formula  system  theory  Hf-O Wiberg bond order (bond to the leaving group)  q_IAO(central Hf) [e]  IAO charge on the leaving O [e]  Wiberg bond order of the Hf–F bond being formed
second transition state in the aqueous cleavage of the Hf-O bond of Hf(OH)3-OZr(OH)3 (a cluster model of doped or mixed HfO2) by HF2⁻  3 further explicit waters, etchant at 1 mol/L, a path on which the metal first binds the new group; at this point: Hf-F forms  ωB97M-V/SMD//B3LYP-D4  0.45  1.74  -0.84  0.10